Simulation summary

| Crystal | Space group | Theory | Shear modulus [GPa] | Young's modulus [GPa] |
|---|---|---|---|---|
| Be₂SiC₂ | No. 115 | DFT (r2SCAN) | 232 | 513 |